Crystal, Symmetry, Case, Functional, Remark, Vacuum work function [eV]
TaS5, P21/m, "sheet, 1 layer", LDA, doubtful, 5.08
Nb₂LaO₆(1 1 0) surface, No. 12, 3.7 Å thick film, HSE, -, 3.38
TiSbSe₄, -, 2D form, HSE, -, 5.62
Ag₃Te₂(0 0 1) surface, No. 113, 20.5 Å thick film, r²SCAN, -, 5.21
AgBaF₆(112̄0) surface, No. 166, 11.3 Å thick film, GGA-PBEsol, -, 7.76
Ti5S4, I4/m, "(110) surface, 6.6 Å film", MS1, -, 3.39
Rh₆MnCr₅(0 1 0) surface, No. 65, 5.6 Å thick film, GGA-PBEsol, not the ground state; doubtful, 4.77
Ni₂CoFe(112̄0) surface, No. 164, 6.2 Å thick film, r²SCAN+rVV10, -, 4.32
Zn₅Au(0 1 0) surface, No. 11, 16.0 Å thick film, GGA-PBEsol, -, 4.19
LaRh2P2, P4/nmm, "(100) surface, 12.5 Å film", vdW-DF3-opt2, -, 4.13
RhBa₂(1 0 0) surface, No. 136, 10.7 Å thick film, r²SCAN, -, 2.13
CoCu3Al, I4mm, "(110) surface, 5.6 Å film", r²SCAN, -, 4.53
Mg4La2PtAg, Amm2, "(110) surface, 7.8 Å film", vdW-DF2, -, 2.97
Ni₄ZrP₂(0 0 1) surface, No. 136, 5.3 Å thick film, r²SCAN+rVV10, -, 4.51
Al₃CoRu₂(1 0 1) surface, No. 123, 13.9 Å thick film, GGA-PBEsol, -, 4.20
Zr2MoSi6, C222, "(001) surface, 6.7 Å film", r²SCAN, -, 3.36
Zn₄Pd₅Zr(1 0 1) surface, No. 123, 11.8 Å thick film, BEEF-vdW, -, 4.39
ScSbSe₃, -, "cadmium at the antimony position (CdSb) in a sheet, 1 out of 4", GGA-PBEsol, doubtful, 5.99
La3IrNi2Sn3, P-62m, "(10-10) surface, 12.8 Å film", HSE, -, 2.65
Ag2GaS3, Cc, "(010) surface, 6.0 Å film", LDA, -, 6.23
W₃Ta(0 1 0) surface, No. 71, 9.0 Å thick film, rMS-RPBEl, -, 4.56
MoTaS₄, No. 51, "2D form, 2 layers thick", rVV10, -, 6.11
PdPt₂(1 1 0) surface, No. 139, 9.8 Å thick film, MS-B86bl, -, 5.33
MgTi5, P-6m2, "(11-20) surface, 4.4 Å film", HISS, -, 3.23
MoW₂TaP₄(112̄0) surface, No. 187, 4.8 Å thick film, r²SCAN, -, 4.59
NbYSi(0 0 1) surface, No. 129, 15.4 Å thick film, HSE, -, 2.39
Al₂NiSr(112̄0) surface, No. 160, 6.3 Å thick film, HSE, -, 3.32
AlB₃As₄(112̄0) surface, No. 160, 5.2 Å thick film, GGA-PBEsol, -, 5.32
AlPdZr₂, -, "(110)-oriented slab, ~11 Å thick, outermost Al replaced by Ga", GGA-PBEsol, -, 3.91
Pd₂RhFe₃(1 0 0) surface, No. 65, 3.8 Å thick film, PBEsol+SOC, -, 4.84
PtRhMo(1 1 0) surface, No. 107, 3.9 Å thick film, r²SCAN+SOC, -, 4.87
In₂PdLa₃Mg₃, -, "(101̄0)-oriented slab, slab thickness of about 13 Å, indexed in the ordered cell, In atoms nearest the surface replaced with Al", GGA-PBEsol, -, 2.98